Calculated properties

- TiAlN2 in I41/amd, Ir migration by the interstitial mechanism, an ordered alloy: r²SCAN Bader charge of Ir (in the lowest state) -0.88 e, magnetic moment of Ir (in the lowest state) 0 μB, relaxation volume (in the lowest state) 28.7 Å³, shortest Ir-N distance (in the lowest state) 1.96 Å, shortest Ir-Al distance (in the lowest state) 2.18 Å, shortest Ir-Ti distance (in the lowest state) 2.39 Å
- sapphire (Al2O3), Au atom occupying an Al lattice site (AuAl), charge -1, spin 1/2, about C1 symmetry, nucleus: Al with 6 O at 1.84 to 2.01 Å, 2.86 Å from the atom with the most spin: DD-PBE0 on HSE06 geometries (remark: the isotropic part lacks core polarization) isotropic ²⁷Al hyperfine coupling a -6.08 MHz, axial ²⁷Al hyperfine coupling b (A∥ = a + 2b) 0.51 MHz
- the reaction Cu(P(CH3)3)(Cp)* → Cu(cyclo[CCHCHCHCH])(P(CH3)3)* + H* on Cu(111): RPBE//rev-vdW-DF2 (remark: the reactant is unbound in this method, so this means little) activation barrier from the adsorbed reactant 1.35 eV
- uncoated GaN(10-10) substrate, ordered monolayer of the sulfonic acid C6H6O3S (R-SO3H → RSO3* + H*, R = phenyl, H* on a surface anion), 4.06 molecules/nm², 2 per cell: rev-vdW-DF2 (remark: this kind of calculation missed its lab check; such changes were mostly too negative) change in work function on coating (the step in the vacuum level, with no band bending) -1.21 eV
- alpha-quartz SiO2 in P3221, Ga on Si's site next to interstitial Li, charge +1, spin 1/2, about C1 symmetry, nucleus: O with 2 Si at 1.59 to 1.64 Å, 2.54 Å from the atom with the most spin: HSE06 (remark: HSE06, which gave the structure, may spread the hole too far) isotropic ¹⁷O hyperfine coupling a -2.77 MHz, axial ¹⁷O hyperfine coupling b (A∥ = a + 2b) -11.2 MHz, quadrupole coupling eQVzz/h of ¹⁷O -5.06 MHz, field-gradient asymmetry η 0.39, net spin on the atom (in its Voronoi cell) 0.059 electrons, net s spin on the atom (in its PAW sphere) 0.001 electrons
- gaseous Cu(acac)(PF3), name: (acetylacetonato)(trifluorophosphine)copper: binary-encounter-Bethe (BEB) theory on G0W0 levels//ωB97X-D3(BJ) (remark: not checked against measurements) total electron-impact ionization cross section at 70 eV 24.2 Å², total electron-impact ionization cross section at 100 eV 24.9 Å², total electron-impact ionization cross section at 200 eV 21.8 Å², total electron-impact ionization cross section at 500 eV 14.0 Å², total electron-impact ionization cross section at 1000 eV 8.88 Å²
- o-HfO2 in #29, O self-interstitial (O_i), total magnetic moment 1 μB for q = -1 and 0 μB for q = -2: r²SCAN (remark: one charge is never the lowest (negative U); from an extrapolated curve; such barriers missed their lab check, and real ones can be far lower) Marcus capture barrier (electron capture at charge -1) 1.00 eV, classical capture barrier from the configuration-coordinate curves (hole capture at charge -2) 0.00 eV, Marcus capture barrier (hole capture at charge -2) 0.01 eV
- Mo in Im-3m, C-P pair (interstitial C and P on Mo's site), 108-site supercell, 3.54 Å apart, sharing 2 host neighbours, C beside 6 Mo: RPBE on rescaled r²SCAN geometries (remark: not checked against measurements; the interaction reaches far, so further shells and periodic images may matter) binding energy (positive if they attract) 0.107 eV